{"formula": "ZrSn₂S₂Se₄", "case": "two-dimensional crystal", "xc": "DFT-LDA", "remark": "doubtful", "ionisation energy [eV]": 6.25}
{"formula": "CdNbVO₆", "sg": "Amm2", "xc": "SCAN", "remark": "doubtful: it includes the strain energy of another functional's geometry", "CdV₂O₆–CdNb₂O₆ mixing energy (Amm2 endmembers as reference) [meV/atom]": 3.645}